Simulation summary

## ferroelectric o-phase (Pca21) Hf0.5Zr0.5O2 (001) layer between two grounded W (110) contacts, 8 cation planes thick, ordered alloy, bcc W strained to fit the film, abrupt single-domain model, polarization counted from cubic fluorite, polarized from bottom to top, with one O moved from the film's outermost layer into the electrode at the bottom interface, one per 79 Å², neutral cell
r2SCAN+rVV10 results
remark: not checked against measurements
ΔNe (Bader, defect to bottom electrode's own atoms): -0.18
penetration of the moved O beyond the electrode's first metal layer: 0.65 Å

## wurtzite AlN(0001) thin film sandwiched between NiAl(110) electrodes under short-circuit conditions, 8 cation planes thick, CsCl-type NiAl strained to fit the film, abrupt single-domain model, polarized from bottom to top, with one N moved from the film's outermost layer into the electrode at the top interface, one per 42 Å², neutral cell
r2SCAN+rVV10 results
remark: not checked against measurements; the electrode is strained by up to 6.0%
ΔNe (Bader, defect to bottom electrode's own atoms): 0.04
Bader electron transfer from the defect to the top electrode atoms: -1.49
QTAIM charge of the moved N: -2.21 e
penetration of the moved N beyond the electrode's first metal layer: 1.11 Å

## ferroelectric o-phase (Pca21) Hf0.5Zr0.5O2 (001) layer between two grounded Mo (110) contacts, 8 cation planes, ordered alloy, bcc Mo strained to the film, abrupt single-domain model, polarization relative to cubic fluorite, pointing from bottom to top, one extra H atom between cation planes 6 and 7 from the bottom, one per 79 Å², neutral cell
r2SCAN+rVV10 results
remark: not checked against measurements
ΔNe (Bader, defect to bottom electrode's own atoms): 0.04
Bader electron transfer from the defect to the top electrode atoms: 0.22
Bader charge of the added H: 0.60 e

## polar orthorhombic Hf0.5Zr0.5O2(111) thin film (space group Pca2_1) with platinum (111) top and bottom electrodes shorted together, 6 cation planes thick, ordered alloy, fcc Pt strained to fit the film, abrupt single-domain model, polarization counted from cubic fluorite, polarized from bottom to top, with one O vacancy just under cation plane 6 from the bottom (by its place in the cubic fluorite), on a site that is fourfold in the bulk, one per 45 Å², neutral cell
r2SCAN+rVV10 results
remark: not checked against measurements; an electrode reconstructed
ΔNe (Bader, defect to bottom electrode's own atoms): 0.10
Bader electron transfer from the defect to the top electrode atoms: 0.73